Simulation summary

| formula | symmetry | method | result |
|---|---|---|---|
| PtRh3CsGe3 | Cmmm, orthorhombic | r²SCAN | formation energy from the elements -0.47 eV/atom |
| Mg35Mn4GeO40 | Cm | r2SCAN+U | net spin moment 0.00 Bohr magnetons per atom |